| Crystal | Space group | Theory | Remark | Result |
|---|---|---|---|---|
| CaU2N4 | P2/c | the learned potential PET-OMATPES, at its own relaxed structure and not DFT's | - | MLIP equilibrium volume V0 17.44 Å^3/atom; formation energy of the structure optimised solely with a machine-learnt potential -1.506 eV/atom; energy above the hull after geometry optimization with a machine-learning force field alone 110 meV per atom |
| CuCrZrSe4 | Imma | r2SCAN+rVV10 | - | average volume per atom 21.6 Å^3/atom |
| SrCoO2 | Pnma | r2SCAN+U | - | maximum local magnetic moment 2.41 Bohr magnetons; saturation magnetization 0.00 T; energy of the lowest non-ferromagnetic order relative to the ferromagnetic state -75 meV per magnetic atom |
| Eu3Lu4O9 | C2/m | r2SCAN | the magnetic order is undecided | net spin moment 0.00 Bohr magnetons per atom |